Simulation summary

compound, symmetry, system, method, remark, result
NbAuAl, #107, "(110) face, 8.4 Å thick", r2SCAN meta-GGA, -, electron work function 4.26 eV
PdNiSn2, #164, "(10-10) face, 3.5 Å thick", r2SCAN meta-GGA, -, E_surf 1.08 J/m2
CsY2TlSe4, #187, "(11-20) face, 10.3 Å thick", HSE06 hybrid DFT, -, calculated minimum direct band gap 2.587 eV
Sc8GeAs5, I-4, "Y substituting for Sc (site 2 of 2), 1 in 16", HSE06 hybrid DFT, -, density of states N(E) averaged over approximately E_F ± 0.4 eV 0.755 states/eV per atom
InGa3Al2N6, C2, "(100) surface, 9.6 Å film", DFT (PBEsol), -, calculated minimum direct band gap 1.654 eV
RhTeBr, #156, "nanosheet, 3L", r2SCAN meta-GGA, doubtful, ionization energy 4.04 eV
LuCuO3, #62, -, MACE-MPA-0 (machine-learned potential), -, cell volume per atom 11.1 Å³ per atom
Mg3HgTeSe3, R3m, -, HSE06 hybrid DFT, -, "G_VRH 16.12 GPa; E_VRH 43.30 GPa; E_mix (ref. Mg3HgTe4 and Mg3HgSe4, both P-43m) 13.33 meV/atom; polycrystalline Poisson's ratio ν (Hill average) 0.343; polycrystalline longitudinal elastic wave velocity v_l 3.822 km s⁻¹; polycrystalline shear wave velocity 1.868 km s⁻¹"
Ti6PdSn, #200, "W_{Ti}, 1 out of 24", SG4, -, density of states N(E) averaged over approximately E_F ± 0.4 eV 1.173 states/eV per atom
SrHN, Pnma, "(010) surface, 7.8 Å film", DFT-LDA, -, calculated energy gap 1.53 eV
Ti4CuZn, -, "(110) slab, ca. 10 Å thick", HSE06 hybrid DFT, -, calculated energy gap 0.00 eV
CaZnAsCl, -, "Te_{Cl} in a sheet, 1 out of 8", r2SCAN meta-GGA, "doubtful: the moment doesn't fit the electron count, so bands are partly filled on this k-mesh", net μ_spin per cell 0.556 μB; largest single-site spin moment (m_max) 0.124 μB
Mg2HgZn2Se5, #160, "(11-20) face, 6.2 Å thick", r2SCAN+SOC, doubtful: it includes the strain energy of another functional's geometry, E_surf 0.42 J/m2
La2Pd3AuGa4, #115, -, r2SCAN meta-GGA, -, density of states N(E) averaged over approximately E_F ± 0.4 eV 0.619 states/eV per atom
TaRu2, Fd-3m, -, r2SCAN meta-GGA, doubtful: it includes the strain energy of another functional's geometry, formation energy -0.06 eV atom⁻¹
Cd5CuZnSTe6, #1, pair in the far arrangement, PET-MAD-S 1.6 (machine-learned potential), -, E(pair) − E(isolated defects) 0.158 eV
yttrium niobate (YNbO4), #13, "(010) face, 10.8 Å thick", DFT (PBEsol), -, conduction band minimum below the vacuum level 3.88 eV
Ba2AlBiO6, Fm-3m, "Ir substituting for Bi, 1 in 4", r2SCAN meta-GGA, "doubtful: the moment doesn't fit the electron count, so bands are partly filled on this k-mesh", net μ_spin per cell 2.496 μB; largest single-site spin moment (m_max) 1.288 μB
Pd2Sn3, #194, "(0001) face, 6.5 Å thick", r2SCAN+SOC, -, density of states N(E) averaged over approximately E_F ± 0.2 eV 0.492 states/eV per atom
chalcopyrite magnesium germanium phosphide, -, "Rh_{Ge}, 1 out of 8", r2SCAN meta-GGA, -, a 5.758 angstrom; lattice constant c 10.56 angstrom; average nearest-neighbor distance at the 4-coordinate dopant site 2.265 angstrom; relative change in volume per atom -0.461 %
Ba4Ru4As3P, #107, -, PET-OMat-S (machine-learned potential), -, formation energy -0.69 eV atom⁻¹
Cu3GeO4, #31, -, HSE12, -, magnetization M 0.12 Bohr magnetons per atom
Zr2GaSb3, #115, "neutral v_{Sb} (9-fold site), vs. pure elements, 24 atoms/cell", r2SCAN meta-GGA, -, energy of formation 2.74 eV
PtNi2Cu5, I4/mmm, "(100) surface, 7.2 Å film", r2SCAN meta-GGA, -, electron work function 4.85 eV